Computed values

Ca2CuO2Br2, point defect S_{Br} in a sheet, substitution level 1/8 by r2SCAN+SOC (remark: doubtful: it includes the strain energy of another functional's geometry) → substitution energy 1.87 eV
Bi3SbTe6, point defect Pb_{Bi} (site 1 of 3) in a sheet, substitution level 1/6 by r2SCAN (remark: doubtful: it includes the strain energy of another functional's geometry) → substitution energy 0.24 eV
titanium monosilicide in Cmmm, point defect Ta_{Ti}, substitution level 1/16 by r2SCAN → substitution energy 0.63 eV
CoCuAl3 in P3m1, Pt substituting for Cu, 1 in 6 by PET-OMat-S (machine-learned potential) → substitution energy -1.56 eV